Relaxed structures from a DFT study of the reaction Cu(P(CH3)3)(Cp)* → Cu(cyclo[CCHCHCHCH])(P(CH3)3)* + H* on Al-terminated θ-CuAl2(001) precovered with 6.0 C2H5 per nm²

They can include metastable forms and reference structures, such as a clean host or a free molecule. Learned potentials proposed many of the starting structures, and made any amorphous part.

A slab (Al80C22Cu30H55), relaxed in rev-vdW-DF2 with the first 60 atoms held:
187
Lattice="13.5152 0 0 0 13.5152 0 0 0 30" pbc="T T F"
Al 2.275 0.068 6
Al 5.474 0.428 6
Al 13.447 2.275 6
Al 3.131 2.635 6
Al 7.681 2.771 6
Al 10.88 3.131 6
Al 5.338 4.978 6
Al 8.537 5.338 6
Al 13.087 5.474 6
Al 2.771 5.834 6
Al 10.744 7.681 6
Al 0.428 8.041 6
Al 4.978 8.177 6
Al 8.177 8.537 6
Al 2.635 10.384 6
Al 5.834 10.744 6
Al 10.384 10.88 6
Al 0.068 11.24 6
Al 8.041 13.087 6
Al 11.24 13.447 6
Cu 0 0 7.218
Cu 9.461 1.352 7.218
Cu 5.406 2.703 7.218
Cu 1.352 4.055 7.218
Cu 10.812 5.406 7.218
Cu 6.758 6.758 7.218
Cu 2.703 8.109 7.218
Cu 12.164 9.461 7.218
Cu 8.109 10.812 7.218
Cu 4.055 12.164 7.218
Al 3.987 0.924 8.435
Al 7.186 1.284 8.435
Al 11.736 1.419 8.435
Al 1.419 1.779 8.435
Al 9.393 3.627 8.435
Al 12.591 3.987 8.435
Al 3.627 4.122 8.435
Al 6.826 4.482 8.435
Al 1.284 6.33 8.435
Al 4.482 6.69 8.435
Al 9.033 6.826 8.435
Al 12.232 7.186 8.435
Al 6.69 9.033 8.435
Al 9.889 9.393 8.435
Al 0.924 9.529 8.435
Al 4.122 9.889 8.435
Al 12.096 11.736 8.435
Al 1.779 12.096 8.435
Al 6.33 12.232 8.435
Al 9.529 12.591 8.435
Cu 0 0 9.653
Cu 9.461 1.352 9.653
Cu 5.406 2.703 9.653
Cu 1.352 4.055 9.653
Cu 10.812 5.406 9.653
Cu 6.758 6.758 9.653
Cu 2.703 8.109 9.653
Cu 12.164 9.461 9.653
Cu 8.109 10.812 9.653
Cu 4.055 12.164 9.653
Al 0.413 7.944 10.627
Al 10.396 10.955 10.633
Al 13.111 5.447 10.722
Al 11.212 13.443 10.694
Al 5.499 0.393 10.79
Al 13.465 2.26 10.819
Al 10.848 3.129 10.809
Al 5.358 5.009 10.789
Al 2.778 5.822 10.823
Al 10.657 7.705 10.835
Al 5.815 10.749 10.812
Al 2.274 0.062 10.89
Al 3.126 2.584 10.853
Al 7.685 2.828 10.873
Al 8.506 5.34 10.941
Al 5.011 8.143 10.86
Al 2.644 10.346 10.858
Al 0.088 11.225 10.853
Al 8.049 13.092 10.861
Al 8.088 8.599 10.983
Cu 9.401 1.368 12.143
Cu 5.399 2.723 12.098
Cu 10.771 5.377 12.133
Cu 12.145 9.463 12.095
Cu 4.004 12.135 12.126
Cu 0.036 13.488 12.138
Cu 1.393 3.994 12.17
Cu 6.798 6.808 12.233
Cu 2.807 7.999 12.163
Cu 7.938 10.926 12.209
Al 12.512 7.059 12.832
Al 11.701 1.352 12.918
Al 3.714 4.401 12.944
Al 11.768 11.858 12.877
Al 7.058 1.098 12.978
Al 12.604 3.983 12.951
Al 0.842 9.081 13.013
Al 4.405 9.801 12.968
Al 9.91 9.799 12.987
Al 3.945 0.917 13.066
Al 9.164 6.983 13.125
Al 1.701 11.837 13.075
Al 6.393 4.614 13.37
Al 1.529 6.204 13.533
Al 0.785 1.919 13.598
Al 10.023 3.406 13.577
Al 4.632 6.947 13.633
Al 6.071 12.069 13.577
Al 9.192 12.713 13.581
Al 6.94 8.982 13.653
H 11.042 7.92 14.635
C 10.014 7.586 14.892
C 3.457 1.204 14.996
H 8.288 4.509 15.027
C 1.155 11.406 14.992
H 0.077 11.644 15.015
H 2.818 3.295 15.161
C 7.196 4.526 15.197
H 2.5 0.743 15.29
H 10.664 1.856 15.331
H 4.565 3.042 15.284
H 9.517 8.462 15.332
H 0.771 9.271 15.395
H 4.226 0.568 15.46
C 9.979 2.709 15.482
H 12.807 5.222 15.525
H 10.627 5.596 15.507
C 1.355 5.971 15.537
H 1.647 12.238 15.529
H 12.362 0.47 15.623
C 0.336 2.098 15.583
H 8.982 2.245 15.564
C 3.592 2.613 15.553
H 13.18 2.973 15.607
H 7.004 5.542 15.583
C 4.425 7.39 15.601
H 3.431 7.868 15.602
C 7.264 9.296 15.63
C 5.832 12.22 15.592
C 9.387 12.689 15.6
H 2.454 9.767 15.683
H 8.046 10.073 15.67
H 3.661 12.016 15.742
H 6.762 2.459 15.836
H 1.846 5.029 15.826
H 6.335 9.845 15.825
C 1.411 10.106 15.756
H 11.384 11.814 15.85
H 5.905 13.304 15.8
H 9.733 0.178 15.889
C 10.116 6.471 15.931
H 12.944 6.949 15.873
H 5.122 8.189 15.882
H 10.09 10.613 15.866
C 13.431 5.974 16.041
H 1.913 6.773 16.042
H 4.54 10.535 16.116
H 6.718 11.785 16.07
H 8.393 12.582 16.056
H 1.216 2.391 16.172
C 4.571 11.633 16.219
C 10.344 11.642 16.176
C 13.154 0.912 16.255
C 6.828 3.48 16.253
H 4 5.342 16.294
H 9.13 6.145 16.277
H 0.344 0.1 16.48
H 7.249 7.25 16.486
C 4.47 6.271 16.647
H 3.513 2.645 16.655
H 5.857 3.705 16.712
C 10.358 3.371 16.804
H 11.364 3.815 16.778
H 10.69 6.792 16.817
C 7.464 8.287 16.773
H 1.168 10.21 16.828
H 5.502 6.025 16.928
H 7.566 3.45 17.07
H 9.658 4.165 17.097
H 13.364 5.753 17.121
H 12.678 1.206 17.206
H 8.492 8.304 17.161
H 10.344 11.651 17.28
H 4.498 11.855 17.299
H 10.355 2.623 17.616
H 3.949 6.562 17.575
H 6.803 8.521 17.624
